tetragonal BiNiTaO₆ in P4₂nm (at T = 300 K) was studied in r2SCAN+U, where its frequency at which the normalised accumulated lattice thermal conductivity for 100 nm crystallites reaches 50% equals 77 cm-1 and its frequency at which the normalised accumulated lattice thermal conductivity for 100 nm crystallites reaches 90% equals 246 cm-1.
hexagonal BaGa(BO₃)F₂ in P6₃/m (at T = 300 K) was studied in DFT (r2SCAN), where its frequency at which the normalised accumulated lattice thermal conductivity for 100 nm crystallites reaches 50% equals 64 cm-1 and its frequency at which the normalised accumulated lattice thermal conductivity for 100 nm crystallites reaches 90% equals 249 cm-1.
monoclinic MnPtPaO₆ in C2/c (at T = 600 K) was studied in DFT (r2SCAN), where its frequency at which the normalised accumulated lattice thermal conductivity for 100 nm crystallites reaches 50% equals 68 cm-1 and its frequency at which the normalised accumulated lattice thermal conductivity for 100 nm crystallites reaches 90% equals 303 cm-1.
Within DFT (r2SCAN), langasite-type strontium niobium gallium silicate (at T = 300 K) is found to have a frequency at which the normalised accumulated lattice thermal conductivity for 100 nm crystallites reaches 50% of 62 cm-1 and a frequency at which the normalised accumulated lattice thermal conductivity for 100 nm crystallites reaches 90% of 265 cm-1.
Hf2TiO6 in P42/mnm (at 300 K) was studied in DFT (r2SCAN), where its frequency at which the normalised accumulated lattice thermal conductivity for 100 nm crystallites reaches 50% equals 92 cm-1 and its frequency at which the normalised accumulated lattice thermal conductivity for 100 nm crystallites reaches 90% equals 267 cm-1.
Ca4YO(BO3)3 in Cm (at 300 K) was studied in DFT (r2SCAN), where its frequency at which the normalised accumulated lattice thermal conductivity for 100 nm crystallites reaches 50% equals 104 cm-1 and its frequency at which the normalised accumulated lattice thermal conductivity for 100 nm crystallites reaches 90% equals 291 cm-1.
Within DFT (r2SCAN), ZnSiN2 in I-42d (at 600 K) is found to have a frequency at which the normalised accumulated lattice thermal conductivity for 100 nm crystallites reaches 50% of 110 cm-1 and a frequency at which the normalised accumulated lattice thermal conductivity for 100 nm crystallites reaches 90% of 414 cm-1.
Within DFT (r2SCAN), orthorhombic Na₂LiAlP₂ in Cmce (at T = 300 K) is found to have a frequency at which the normalised accumulated lattice thermal conductivity for 100 nm crystallites reaches 50% of 84 cm-1 and a frequency at which the normalised accumulated lattice thermal conductivity for 100 nm crystallites reaches 90% of 225 cm-1.
tetragonal MgRuSbO₆ in P4₂nm (at T = 600 K) was studied in DFT (r2SCAN), where its frequency at which the normalised accumulated lattice thermal conductivity for 100 nm crystallites reaches 50% equals 102 cm-1 and its frequency at which the normalised accumulated lattice thermal conductivity for 100 nm crystallites reaches 90% equals 254 cm-1.
Within r2SCAN+rVV10, orthorhombic ZnSnSbP in I2₁2₁2₁ (at T = 600 K) is found to have a frequency at which the normalised accumulated lattice thermal conductivity for 100 nm crystallites reaches 50% of 49 cm-1 and a frequency at which the normalised accumulated lattice thermal conductivity for 100 nm crystallites reaches 90% of 99 cm-1.
Within DFT (r2SCAN), orthorhombic Li₅ReN₄ in Pmmn (at T = 300 K) is found to have a frequency at which the normalised accumulated lattice thermal conductivity for 100 nm crystallites reaches 50% of 79 cm-1 and a frequency at which the normalised accumulated lattice thermal conductivity for 100 nm crystallites reaches 90% of 245 cm-1.
hexagonal La₃BeAlS₇ in P6₃ (at T = 600 K) was studied in DFT (r2SCAN), where its frequency at which the normalised accumulated lattice thermal conductivity for 100 nm crystallites reaches 50% equals 44 cm-1 and its frequency at which the normalised accumulated lattice thermal conductivity for 100 nm crystallites reaches 90% equals 202 cm-1.